Computed values

| Crystal | Case | Functional | Remark | Average bond length for the stretching mode [Å] |
|---|---|---|---|---|
| α-quartz SiO2(10-10) surface with 7.6 vicinal silanols/nm² | band of the Si-O stretch of OH bonded to Si (mixed with the motion of the slab's own bonds; bend of OH bonded to Si; the 2nd highest in wavenumber of 3 such; 2 modes per cell) at the reacting site after the step O-H* + HfCl4 → O-HfCl3* + HCl, A_cell = 1.3 nm² | DFT (PBEsol) | the product may have lower forms | 1.638 |